Simulation summary

[HSE06] Na3NiF6 in P21/c: computed band gap = 3.18 eV
[r²SCAN+U] Fe2MoO6 in Cm: largest atomic moment = 3.85 μB, magnetisation = 0.00 T, lead of parallel spins over the best other order = -196 meV per magnetic atom